1. Ag2AsS4Tl(010) slab (space group #23), 16.9 Å slab: hybrid DFT (HSE06) ionization energy 6.0 eV
2. SSnTe (space group #160), neutral Sn-on-Te antisite defect (Sn(Te)) (3-fold site), 24-atom simulation cell: WC density of states within about 0.4 eV of the Fermi level 0.391 states/eV per atom
3. ordered In0.25Al0.75P (space group #115), neutral P interstitial (P(i)), 64-atom simulation cell: DFT (PBEsol) calculated widest gap near the Fermi level 1.074 eV, calculated gap between filled and empty levels 0.000 eV
4. Ba6NiPt(10-10) slab (space group #163), 13.2 Å slab: DFT (r2SCAN) surface energy 0.4 J/m2
5. Au2Nb3 (space group #139), Pt dopant on a Nb site (Pt(Nb)) (next to 2 Au and 12 Nb), 1 out of 15: rev-vdW-DF2 density of states within about 0.4 eV of the Fermi level 0.722 states/eV per atom
6. Au2Ni7 (space group #162), neutral Ni-on-Au antisite defect (Ni(Au)), 27-atom simulation cell: hybrid DFT (HSE06) density of states within about 0.4 eV of the Fermi level 0.284 states/eV per atom, spin polarisation near the Fermi level -37.45 %, net spin moment of the cell 20.35 μB, largest spin moment on one atom 1.130 μB
7. AgPd3Ti2(101) slab (space group #123), 11.0 Å slab: DFT (PBEsol) density of states within about 0.2 eV of the Fermi level 1.093 states/eV per atom
8. MoNb2Se8W (space group #6): PET-MAD-S 1.6 (machine-learned potential) (remark: doubtful: it includes the strain energy of another functional's geometry) energy of mixing from NbMoSe4 and NbWSe4 in the R3m structure -0.618 meV/atom
9. ZrS2 (zirconium disulfide) (space group #166), sheet, 1-layer-thick film: HSE06+D3 mean electron effective mass 0.49 m_e
10. AgGaSe4Zn2 (space group #121), Sn dopant on a Ga site (Sn(Ga)), 1 out of 4: r²SCAN+rVV10 calculated widest gap near the Fermi level 0.883 eV, calculated gap between filled and empty levels 0.000 eV
11. PSc6Se2Te3 (space group #12), Y dopant on a Sc site (Y(Sc)) (site 2 of 2), 1 out of 18: r²SCAN+SOC (remark: doubtful: it includes the strain energy of another functional's geometry) substitution energy -0.3 eV
12. Na2S4SnZn (space group #121): PET-MAD-S 1.6 (machine-learned potential) elastic constant C44 3.96 GPa, Poisson's ratio (Hill average) 0.397